DFT results

- NbHfSi4C6 in Cm, no. 8: r²SCAN ⟨dNN⟩ (Nb site, 4-fold coordination) 2.099 Å
- NbTaBi2O8 in P2/c, no. 13: r²SCAN ⟨dNN⟩ (Nb site, 4-fold coordination) 1.848 Å
- SrTa2Nb2O11 in Cm: HSE ⟨dNN⟩ (Nb site, 4-fold coordination) 1.836 Å